ordered HfSn$_{0.25}$Ge$_{0.25}$Si$_{0.5}$O$_{4}$ [No. 115]
functional: HSE06@PBE
computed direct gap E$_{g}$,dir: 5.611 eV